Within r2SCAN, intrinsic part, bands filled at 300 K, BiSb3 [No. 166] is found to have a spin Hall conductivity σSH from the r2SCAN meta-GGA of 607 ħ/e S/cm and an unconventional spin Hall conductivity (r²SCAN, spin polarisation along the spin flow) of 241 ħ/e S/cm.

Within r2SCAN, TbRe4Ge2 [No. 65] (remark: 4f levels left out) is found to have a calculated band gap of 0.00 eV.

Within HSE06+D3, Na4Sn2Sb2IBr [No. 160] is found to have a formation enthalpy of -0.79 eV atom⁻¹.

Within r2SCAN, TbNiAl4Ge2 [No. 166] is found to have a formation enthalpy of -0.56 eV atom⁻¹.

YBiGaAlO6 [No. 4] was studied in at 0 K, r2SCAN, where its largest linear electro-optic coefficient at constant strain equals 4.51 pm/V, its maximum clamped electro-optic figure of merit n³r equals 49.7 pm/V and its max. n³r^S/ε (ε parallel to the field) equals 1.34 pm/V.

AuGa [No. 62] was studied in r2SCAN+rVV10, where its largest plasma energy ħω_p along any direction equals 7.58 eV and its plasma frequency anisotropy (ωp,max − ωp,min) equals 2.30 eV.

Within r2SCAN, MgV2B6 [No. 191] is found to have a magnetization M of 0.00 μB per atom.

The (103) surface of BeB2CN4 [I-4] was studied in r2SCAN (remark: may be polar), where its surface formation energy equals 3.35 J/m2.